- Si0.5Ge0.5(100)(2×1) with one F per dimer atom, etch step F2(g) → F (on a further Ge) + F (on its neighbour Si and the site's own Ge), with the surface's Si-Ge (the named bond) parted (the first reaction of F2 near the Ge-Si back bond of (*Si)2(*SiF)GeF), near the site: one Si atom starts bonded to Si at 2.35, Ge at 2.39, Ge at 2.40, Ge at 2.40 Å, 1.22 nm² cell: rev-vdW-DF2//r2SCAN+rVV10 (remark: r2SCAN+rVV10 missed its lab check on barriers; another bond may react more easily; one random arrangement of the alloy) energy barrier from the adsorbed state 0.02 eV, transition state energy with respect to the separated reactants -0.17 eV, reverse activation energy 4.69 eV, overall activation energy, taken as the largest climb from any state to a later one 0.02 eV
- Al3Ir (space group P63/mmc), free-standing 0.46 nm diameter [10-10] nanowire, 8 atoms per repeat, as Al6Ir2: PBEsol on rescaled r2SCAN geometries (remark: not checked against measurements; partly reconstructed from the ideal cut) energy per atom relative to the bulk crystal at 0 K 1.539 eV atom⁻¹, surface excess energy based on nominal area at 0 K 1.85 J/m^2
- amorphous In-Ga-O with In:Ga = 1:1, Ga atom (with a share of the trapped electrons; neighbours O at 1.90, 1.90 and 2.00 Å; nearest metal Ga at 2.55 Å; 1.46 Å from the defect) at an O vacancy (charge 0; the missing O was bonded to 1 In and 2 Ga; nearest metals Ga at 1.5 Å, Ga at 1.7 Å, In at 2.3 Å, In at 3.5 Å and In at 3.6 Å): DFT-r2SCAN (remark: a learned potential made the glass) defect-induced increase in the s-electron population of the atom's sphere 0.08
- wurtzite GaN (space group P63mc), Mn on Ga's site next to a vacancy of N, charge 0, spin 5/2, about Cs symmetry, nucleus: N with 4 Ga at 1.94 to 1.97 Å, 3.16 Å from the atom with the most spin: PBEsol on HSE06 geometries ¹⁴N isotropic hyperfine coupling constant 2.28 MHz, dipolar hyperfine coupling T of ¹⁴N (A∥ = A_iso + 2T) 0.38 MHz, ¹⁴N quadrupole coupling constant e²qQ/h 0.65 MHz, N↑ − N↓ in the atom's Voronoi cell 0.034 electrons
- pristine (0001) facet of β-phase Si3N4, F atom (in F2S; bonded to S; F-S 1.57 Å) of reacted SF6 (split into F2S (on N) and 4 × F (on Si)), surface coverage 0.67 nm⁻²: r2SCAN ΔSCF on r2SCAN+rVV10 geometries (remark: its lab check passed, but had no case like this; the surface is metastable, as it has a lower form; other products may be lower) F 1s binding energy (referenced to the vacuum level of the adsorbate-free surface, calibrated to one measured line) 692.87 eV
- amorphous In-Ga-Zn oxide (In:Ga:Zn = 5:1:3), Zn atom (bonded to 3 O; to 4 O without the defect; 1.73 Å from the defect) at an O vacancy (charge 0; the missing O was bonded to 2 In and 2 Zn; nearest metals Zn at 1.6 Å, Zn at 1.7 Å, In at 2.0 Å, In at 2.3 Å and Ga at 3.3 Å): LAK on r2SCAN geometries (remark: such values missed their lab check; a learned potential made the glass; the structure isn't a minimum in HSE06; the sign means little, as η is near 1) nuclear quadrupole coupling constant C_Q of ⁶⁷Zn -12.3 MHz
- sphalerite-structure GaN:(Zn,Sn) with 16.7 at.% Zn and 16.7 at.% Sn relative to all cations, 0 GPa, Ga32Zn8Sn8N48 quasirandom supercell, single configuration: r2SCAN+rVV10 (remark: not checked against measurements) a-axis lattice constant 4.577 Å
- amorphous In-Ga oxide (In:Ga = 1:2), O atom (bonded to 2 In and 1 Ga; 2.75 Å from the defect) at an O vacancy holding two H (charge 0; as two H on metals; the missing O was bonded to 2 In and 1 Ga; nearest metals Ga at 1.9 Å, Ga at 2.7 Å, In at 2.9 Å, Ga at 3.2 Å and In at 3.3 Å): HSE06 on r2SCAN geometries (remark: such values missed their lab check; a learned potential made the glass) ¹⁷O quadrupolar coupling constant C_Q 6.20 MHz
- gaseous WO(CH3S)F3: ωB97X-D3(BJ) dipole moment 2.57 D
- wurtzite BeO with Zn on 33.3% of the cation sites, stress-free, one quasi-random Be32Zn16O48 cell, uniform polarization reversal through the layered hexagonal structure: DFT (LDA) (remark: the same calculation in r2SCAN+rVV10 missed its lab check; real films switch at far lower fields) E_c,int from the path's maximum slope, forward direction 39.8 MV/cm, E_c,int from the path's maximum slope, backward direction 40.3 MV/cm
- aqueous cleavage of the Si-Si bond of Si(OH)3-SiH2CH3 (a cluster model of carbon-doped silicon) by water, associative mechanism, in pure water, 3 extra water molecules treated explicitly: DLPNO-CCSD(T)/CBS//B3LYP-D4 plus ωB97M-V/SMD solvation (remark: this method missed its lab check) ΔG‡ at 25 °C (maximum rise in G from the reactants or any prior minimum) 135.6 kJ mol⁻¹, log10 of the Eyring rate constant per bond (s⁻¹) in pure water at 25 °C -11.0
- B3 AlAs, carbon atom occupying an arsenic lattice site adjacent to a hydrogen interstitial defect, charge 0, atom: C with 1 H at 1.13 Å and 3 Al at 2.02 Å, part of the defect: DFT-r2SCAN ground-state partial charge on carbon from Bader analysis -1.94 e
- pristine RuAl(110), ordered monolayer of the carboxylic acid C13H10O2 (R-COOH → RCOO* + ½ H2, R = biphenyl-4-yl), Γ = 3.99 molecules nm⁻², 2/cell: optB88-vdW on rev-vdW-DF2 geometries (remark: not checked against measurements; r2SCAN+rVV10's magnetism here may be an artefact) monolayer formation energy per molecule from the uncoated substrate and the vapor (negative values favorable) -2.29 eV
- Tc-doped 2H-WS2 (P63/mmc) with 4.17% of W sites substituted (7.7×10²⁰ cm⁻³), bulk layered host, neutral dopants in periodic supercell geometry, lattice held at undoped r2SCAN+rVV10 values, site sym. mm2, w/o SOC: LAK on r2SCAN+rVV10 geometries (remark: not checked against measurements; another form is close in energy, and other methods may prefer it) average energy above E_V of the second-lowest majority-spin Tc d-derived level in the CB 1.97 eV, second-lowest majority-spin Tc d resonant band minimum in the conduction band relative to the VBM 1.77 eV, top of the second-lowest majority-spin Tc d level in the conduction band above the valence band edge 2.22 eV, occupation of the second-lowest resonant Tc d level in the conduction band, spin-majority channel 0.0 %, Tc-projected weight of the second-lowest majority-spin Tc d level within the conduction band 39 %
- NH3 adsorbed on Rh(111) precovered with 2.5 Me-amd per nm², 1.57 nm² cell, Me-amd: N,N'-dimethylacetamidinate: RPBE//rev-vdW-DF2 (remark: the same calculation in rev-vdW-DF2 missed its lab check on clean surfaces) surface binding energy of the adsorbate, E_b (negative if bound) -0.05 eV
- 3-atom iron nucleus on the clean GaAs(110) surface, lowest-energy 3D or upright configuration: r2SCAN+rVV10 (remark: an atom lies within the surface) shortest Fe-Fe distance in the cluster 2.28 Å, shortest adsorbate–Ga(surface) distance 2.42 Å, total Bader charge of the cluster 1.07 e, total Hirshfeld spin moment of the cluster 9.1 μ_B, adhesion energy from a single-point free-cluster reference at the supported geometry (positive if bound) 5.39 eV
- HfO4Zr (space group Pc, No. 7), lanthanum atom occupying a zirconium lattice site adjacent to a tungsten atom occupying a hafnium lattice site, polar orthorhombic phase, Hf and Zr in alternate (001) planes, charge -3, spin 1, about C1 symmetry, nucleus: O with 2 Zr at 2.14 to 2.22 Å, 1 W at 2.21 Å and 1 Hf at 2.24 Å, 2.21 Å from the atom with the most spin: DD-PBE0 on HSE06 geometries isotropic part of the ¹⁷O hyperfine tensor -3.60 MHz, ¹⁷O anisotropic hfi parameter (A∥ − a)/2 2.08 MHz, ¹⁷O quadrupolar coupling constant C_Q 1.32 MHz, N↑ − N↓ in the atom's Voronoi cell 0.073 electrons
- reaction Cu(P(CH3)3)(Cp)* → Cu(P(CH3)3)* + (Cp)* on Al-terminated θ-CuAl2(001) precovered with 16.4 H per nm², simulation cell of 1.83 nm² in the surface plane: rev-vdW-DF2 (remark: the saddle has no imaginary mode on a rigid slab; the surface itself rearranges; may include a further rebuilding of the surface) breaking Cu-C bond distance at the TS 2.87 Å, net QTAIM charge on the adsorbate in the transition state 0.43 e, zero-point energy correction to the forward activation energy -0.08 eV
- amorphous In-Zn-O with In:Zn = 1:2, O atom (neighbours Zn at 1.83 Å (which has 4 O), Zn at 1.89 Å (4 O), Zn at 1.95 Å (4 O), Zn at 2.13 Å (5 O)), melt-quench model no. 6, without defects, 1 eV smearing, energy calibration from the experimental ZnO peak position: r2SCAN with half a core hole (remark: such values missed their lab check; a learned potential made the glass) X-ray absorption onset E_onset at the O K edge (0.25 Mb criterion) 532.25 eV, center of mass of the O K-edge XAS spectrum between 528 and 548 eV 539.09 eV, photon energy of the 1st of 4 absorption maxima at the oxygen K edge 534.8 eV, O K-edge XAS peak position (peak 2 of 4) 537.0 eV, O K-edge absorption peak energy (3rd of 4 peaks) 542.3 eV, O K-edge NEXAFS peak position (4th of 4) 545.0 eV
- Si2H6* + Cl* → SiH3SiH2* + HCl* on the Si-terminated TiSi(210) surface (b < c < a): harmonic transition-state theory on RPBE//rev-vdW-DF2 (remark: only an estimate, as no saddle converged) log10 of the reverse reaction rate per site in s⁻¹ at unit coverages and 300 °C 9.0
- MoI4 on the Si-terminated (112) surface of tetragonal MoSi2 bearing 4.0 N(CH3)2 species per nm², simulation cell of 1.24 nm² in the surface plane: optB88-vdW//rev-vdW-DF2 (remark: the same calculation in rev-vdW-DF2 missed its lab check on clean surfaces; it may split as it lands) surface binding energy of the adsorbate, E_b (negative if bound) -0.82 eV
- NbSi2 (space group P6222), dissolved In, rich limits set by the pure elements or spontaneous vacancies, ignoring other compounds: PBEsol on r2SCAN geometries (remark: not checked against measurements) equilibrium activation energy for diffusion by the interstitial mechanism, relative to its most stable site (Nb-rich limit) 5.79 eV, equilibrium activation energy for diffusion by the interstitial mechanism, relative to its most stable site (Si-rich limit) 4.80 eV
- (0001) surface of α-Al2O3, hydroxylated with 15.3 bridging OH per nm², reaction O-H* + AsCl3 → O-AsCl2* + HCl (first ligand exchange), periodic cell with a 1.37 nm² cross section: r2SCAN+rVV10 Δμ_⊥ per cell after the step vs. the surface before it (positive outward, any gas product removed) -0.75 e Å
- the aqueous cleavage of the Si-Ge bond of SiH2(OH)-GeH3 (a cluster model of SiGe) by water (helped by H3PO4), 3 further explicit waters, etchant at 1 mol/L, direct path with no adduct: ωB97M-V/C-PCM//B3LYP-D4 (remark: this method missed its lab check) ΔG_RC relative to isolated reactants (T = 25 °C) 22.0 kJ mol⁻¹, Gibbs energy of the first transition state relative to the separated reactants (Si-O forms, Si-Ge breaks and 2 H transfers, 25 °C) 106.4 kJ/mol, Gibbs free energy change from the separated reactants to the bond-cleaved intermediate bearing a new group on the central atom at 25 °C 80.4 kJ mol⁻¹, Gibbs free energy of the product complex relative to the separated reactants at 25 °C -63.8 kJ mol⁻¹